| compound | symmetry | functional | lowest zone-centre optic mode frequency (negative when imaginary) [cm⁻¹] |
|---|---|---|---|
| HgCd3STe3 | P3m1, #156 | MACE-MPA-0 (machine-learned potential) | 21.49 |